Simulation summary

1. β-Si3N4 (space group P63/m), P on N's site, on the N site with 3 Si neighbours at a mean 1.74 Å, net spin 1 μB at charge +1 and 0 μB at charge 0, in a metastable form at charge +1: HISS (remark: one charge is never the lowest (negative U)) generalised configuration coordinate offset ΔQ between the +1 and 0 charge states 3.96 amu^½ Å, maximum displacement of any atom between the q = +1 and q = 0 geometries 0.64 angstrom
2. amorphous SiO2 with 4.1 OH per nm², reaction O-H* + MoOCl4 → O-MoOCl3* + HCl at a full inhibitor layer of (dimethylamino)trimethylsilane (bound by SiMe3(NMe2) + H* → SiC3H9* + C2H7N; 2.8 per nm²), less one molecule per cell,, 1.45 nm² cell: rev-vdW-DF2//r²SCAN+rVV10 (remark: not checked against measurements; one patch of a glass that a learned potential made; the slab has a lower form) transition-state energy relative to the separated reactants 0.45 eV, reaction barrier from the adsorbed state 0.99 eV, change in transition-state energy due to the inhibitor (inhibited − uninhibited, most favorable site on each) 0.74 eV, adsorbed-product state energy with respect to the isolated reactants 0.05 eV, ΔE_rxn (separated reactants → separated products) 0.27 eV